First-principles data

- Ga4Ge3Sr in P4/mmm, tetragonal: PBEsol+D3(BJ) density of states within about 0.2 eV of the Fermi level 0.451 states/eV per atom
- Cl6FeIn2Pb in R-3, rhombohedral: AM05 density of states within about 0.2 eV of the Fermi level 0.758 states/eV per atom, spin polarisation near the Fermi level -100 %, largest spin moment on one atom 3.460 μB
- In2Ni4SbSn in Pm, monoclinic, in the Cu4In2SnSb lattice: HSE06 density of states within about 0.2 eV of the Fermi level 0.378 states/eV per atom
- C4Nb4Ti in I4/m, tetragonal, under uniaxial strain of -2% in the [110] direction: optB86b-vdW density of states within about 0.2 eV of the Fermi level 0.461 states/eV per atom
- Mg3Tm in Pm-3m, cubic, in the TmIn3 lattice: HISS density of states within about 0.2 eV of the Fermi level 0.525 states/eV per atom, spin polarisation near the Fermi level 3.09 %, largest spin moment on one atom 1.037 μB
- BiCu2In5Ni2 in P3m1, trigonal: SG4 density of states within about 0.2 eV of the Fermi level 0.395 states/eV per atom
- CHf2S MAX phase in P63/mmc, hexagonal, (0001) plane strained biaxially by -3%: WC density of states within about 0.2 eV of the Fermi level 0.155 states/eV per atom
- CaCuGa2Pd in I-4m2, tetragonal, at 10 GPa: vdW-DF-C09 density of states within about 0.2 eV of the Fermi level 0.484 states/eV per atom